Computed values

Mg2ZnSnSe4 in I-42m, #121 by SCAN+rVV10 (remark: doubtful: the cell and its end members may not have kept one structure) => alloy formation enthalpy from the I-42m parent compounds Zn3SnSe4 and Mg3SnSe4 -6.565 meV atom⁻¹